Computed values

## 4H-CSi, (0001) biaxial strain, ε = +0.8%
RPBE results
energy relative to the unstrained cell: 2.417 meV/atom
mean in-plane stress, positive in tension: 4.414 GPa

## monoclinic STe3Zn4 (Cm), [010] axis strained uniaxially by +2%
CHGNet 0.3.0 (machine-learned potential) results
energy relative to the unstrained cell: 1.072 meV/atom
uniaxial stress, positive in tension: 0.619 GPa

## orthorhombic Ge2NiPt (Pmc21), -2.4% biaxial (001) strain at constant perpendicular cell length
PET-OMat-S (machine-learned potential) results
energy relative to the unstrained cell: 16.42 meV/atom
mean in-plane stress, positive in tension: -7.721 GPa

## Zn5S4Se (R3m), -0.75% uniaxial strain along [11-20]
PET-OMAD-S (machine-learned potential) results
energy relative to the unstrained cell: 0.312 meV/atom
uniaxial stress, positive in tension: -0.675 GPa

## tetragonal F4ScTl (P4/mmm), [001] axis strained by +3%, remaining dimensions unchanged
PET-MAD-S 1.6 (machine-learned potential) results
energy relative to the unstrained cell: 3.542 meV/atom
uniaxial stress, positive in tension: 2.007 GPa

## tetragonal CrN2Na (I-42d), (001) biaxial strain, ε = +0.8%
SevenNet-l3i5 (machine-learned potential) results
energy relative to the unstrained cell: 0.408 meV/atom
mean in-plane stress, positive in tension: 0.592 GPa

## rhombohedral Al4InP5 (R3m), [0001] axis strained uniaxially by -0.5%
GFN1-xTB (tight binding) results
energy relative to the unstrained cell: 0.201 meV/atom
uniaxial stress, positive in tension: -0.568 GPa

## trigonal CdMgS2 (P3m1), [11-20] axis strained uniaxially by +1.5%
PBE+D4 results
energy relative to the unstrained cell: 0.724 meV/atom
uniaxial stress, positive in tension: 0.695 GPa

## trigonal HgTe2Zn (P3m1), +1.5% biaxial (0001) strain at constant perpendicular cell length
Stillinger-Weber (force field) results
energy relative to the unstrained cell: 4.945 meV/atom
mean in-plane stress, positive in tension: 1.676 GPa

## Fe2CoNi2 (R-3m), +1.5% biaxial strain in the (0001) plane
MEAM (force field) results
energy relative to the unstrained cell: 5.149 meV/atom
mean in-plane stress, positive in tension: 4.680 GPa

## löllingite-type As2Ru, (001) biaxial strain, ε = +2%
SevenNet-l3i5+D3(BJ) (machine-learned potential) results
energy relative to the unstrained cell: 14.86 meV/atom
mean in-plane stress, positive in tension: 6.937 GPa

## K2TaNbO6 (P4/mmm), +3.6% shear strain between [001] and [100]
PBEsol0 results
remark: doubtful: it includes the strain energy of another functional's geometry
energy relative to the unstrained cell: 5.164 meV/atom

## W3MoO12 (Amm2), -3% uniaxial strain along [100]
DFT-PBE results
remark: doubtful: it includes the strain energy of another functional's geometry
energy relative to the unstrained cell: 11.32 meV/atom

## orthorhombic AlAsIn2Sb2 (Imm2), -4.5% biaxial (001) strain at constant perpendicular cell length
DFT (LDA) results
energy relative to the unstrained cell: 50.87 meV/atom
mean in-plane stress, positive in tension: -6.759 GPa

## spinel CoO4Rh2, (001) biaxial strain, ε = +2%
MACE-MPA-0 (machine-learned potential) results
energy relative to the unstrained cell: 4.871 meV/atom
mean in-plane stress, positive in tension: 3.497 GPa

## hexagonal Li2MgPb (P63/mmc), (10-10) biaxial strain, ε = +2.4%
SevenNet-0 (machine-learned potential) results
energy relative to the unstrained cell: 3.583 meV/atom
mean in-plane stress, positive in tension: 1.014 GPa

## triclinic AuF6O2 (P-1), [100] axis strained uniaxially by -3%
r2SCAN+D3(BJ) results
energy relative to the unstrained cell: 1.728 meV/atom
uniaxial stress, positive in tension: -1.003 GPa

## trigonal GaSSeTl (P3m1), (0001) biaxial strain, ε = +2.25%
PBE+D3(BJ) results
energy relative to the unstrained cell: 6.218 meV/atom
mean in-plane stress, positive in tension: 1.705 GPa

## hexagonal InN, (10-10) biaxial strain, ε = +3%
PBE+D3 results
energy relative to the unstrained cell: 17.68 meV/atom
mean in-plane stress, positive in tension: 6.122 GPa

## tetragonal InN4Sc2Y (I-4m2), [001] axis strained by -3%, remaining dimensions unchanged
DFT-PBEsol results
energy relative to the unstrained cell: 13.86 meV/atom
uniaxial stress, positive in tension: -12.44 GPa

## quartz (O2Si) (P3121), (0001) biaxial strain, ε = -2%
BKS (force field) results
energy relative to the unstrained cell: 3.067 meV/atom
mean in-plane stress, positive in tension: -1.999 GPa

## defect chalcopyrite CdGa2Te4 (I-4), +1.5% uniaxial strain along [001]
SevenNet-0 (machine-learned potential) results
energy relative to the unstrained cell: 0.439 meV/atom
uniaxial stress, positive in tension: 0.282 GPa

## monoclinic AlInN4Sc2 (C2/m), [100] axis strained by +2.4%, remaining dimensions unchanged
DFT-PBEsol results
energy relative to the unstrained cell: 7.600 meV/atom
uniaxial stress, positive in tension: 9.136 GPa

## tetragonal O2Sn (I4/m), [001] axis strained uniaxially by +1.6%
rigid-ion Morse (force field) results
energy relative to the unstrained cell: 3.329 meV/atom
uniaxial stress, positive in tension: 4.407 GPa